DFT results

* GeO4VZn (space group #62): PBE+U E_f -2.02 eV per atom